Computed values

Crystal; Space group; System; Theory; Remark; Result
NiNa3O2; P42/mnm; magnetic moments reversed on every other (001) plane; mBEEF; -; maximum spin magnetic moment on a single atom 0.852 μB
MnOs4Co2Pd; I4/mmm; -; HSEsol; doubtful: it relaxed to a cell whose proportions differ from the given one's by over 8%; calculated electronic band gap 0.0 eV
Ni5Ta; F-43m; -; SOGGA; -; V/N 11 Å³ per atom
Ni4CuCo3; Cm; -; DFT (PBEsol); -; "density of electronic states g(E) within roughly 0.2 eV on either side of the Fermi level 1.140 states/eV per atom; spin polarization near EF -71.37 %; maximum spin magnetic moment on a single atom 1.722 μB"